With HISS, we obtain for cubic Nb8Mn5Fe3 (space group Pm-3m) (remark: doubtful: it includes the strain energy of another functional's geometry) a mixing enthalpy with respect to Pm-3m NbMn and Pm-3m NbFe of 55.98 meV/atom.

With DFT-LDA, we obtain for cubic Nb8Mn3Fe5 (space group Pm-3m) (remark: doubtful: it includes the strain energy of another functional's geometry) a mixing enthalpy with respect to Pm-3m NbMn and Pm-3m NbFe of 4.223 meV/atom.